MACE-MPA-0 (machine-learned potential) run on Cd4Zn2SeS3Te2 (Cm) finished: formation enthalpy = -0.53 eV/atom
r²SCAN run on alpha-copper indium selenide, Fe at the Cu position (FeCu), 25% Fe doping finished: total spin magnetic moment of the cell = 3.042 μ_B, highest spin moment of any atom = 2.900 μ_B
r2SCAN+SOC run on LiLaSn2 (Cmcm), (001) surface, 11.3 Å film finished: E_vac − E_F = 3.74 eV
GGA-PBEsol run on In2AlAs3 (C2221) (remark: without LO-TO splitting) finished: ω_max(Γ) = 344 cm-1
HSE run on ZrIr2 (I41/amd), Nb at the Zr position (NbZr), site fraction 1/8 finished: substitution energy E_sub = 0.49 eV
GGA-PBEsol run on Ru6Pt (R-3m), (0001) surface, 15.4 Å film finished: E_vac − E_F = 5.19 eV
PET-OMat-S (machine-learned potential) run on MnGaGe (P4/nmm), Sn at the Ga position (SnGa), site fraction 1/8 finished: substitution energy E_sub = 0.80 eV
HSE run on (110)-oriented Cs2KRhF6 surface (Fm-3m), t_film = 6.4 Å finished: ionization potential (IP) = 5.76 eV
GGA-PBEsol run on CsHg2TlTe2Se2 (C2) (remark: doubtful: two programs disagree under PBEsol) finished: optical reflectivity at a wavelength of 589 nm = 34.37 %, optical constant n at 589 nm = 3.357, k at 589 nm = 1.216
PET-OMat-S (machine-learned potential) run on Sn3GeCSi7 (Cm) (remark: doubtful: the cell and its end members may not have kept one structure) finished: mixing energy relative to Sn3Ge2Si7 and Sn3C2Si7 in the Cm structure = 70.96 meV atom⁻¹
OFR2 run on NaLi5O6 (R32) finished: atomic volume = 9.0 Å^3/atom
HSE run on W4Te3S5 (Cm) finished: theoretical band gap = 1.21 eV
rVV10 run on MnSnSe4 (P2/m), sheet, 1 layer finished: DOS within ~0.2 eV of E_F = 0.235 states/eV per atom, near-E_F spin polarization = -4.73 %, highest spin moment of any atom = 2.924 μ_B
HSE run on Ca4Au3Zn (Pmm2) finished: DOS within ~0.4 eV of E_F = 0.479 states/eV per atom
GGA-PBEsol run on enargite-type copper selenophosphate, C at the P position (CP), site fraction 1/4 finished: substitution energy E_sub = 2.41 eV
r²SCAN run on LaTa2Fe3 (P4/mmm), (101) surface, 11.6 Å film finished: mean nearest-neighbour distance = 2.540 angstrom, slab thickness between the outermost nuclei = 10.26 angstrom, shortest interatomic distance = 2.358 angstrom